Computed values

- tantalum vanadium silicide (TaVSi2) (space group R-3m): GGA-PBE DOS within ~0.2 eV of E_F 0.791 states/eV per atom, mean Fermi speed 3.509 10⁵ m/s
- GaAlN2 (space group P3m1): HSEsol computed direct band gap 4.068 eV